Within DFT (r2SCAN), Cd$_{2}$CaS$_{3}$ (space group C2/m) (on the lattice of CaMg2S3) is found to have an effective mass of electrons of 0.44 m_0.
Within HSE06+D3, CF4 (space group Fdd2) is found to have an effective mass of electrons of 0.68 m_0.
Within hybrid DFT (HSE06), K2ScInO4 (space group P-6m2) (-1% biaxial strain in the (0001) plane) is found to have an effective mass of electrons of 0.50 m_0.
Within hybrid DFT (HSE06), half-Heusler PbNiTi is found to have an effective mass of electrons of 0.51 m_0.